## diamond cubic Si [Fd-3m], interstitial Ir, charge 0, spin 1/2, about Cs symmetry, nucleus: Si with 4 Si at 2.33 to 2.37 Å, 2.33 Å from the atom with the most spin
r2SCAN on HSE06 geometries results
local spin population from Voronoi analysis: 0.007 electrons